We ran PBEsol+D3(BJ) on Rb₂AsOF₅ in I4mm and found that its me* is 0.91 m_0.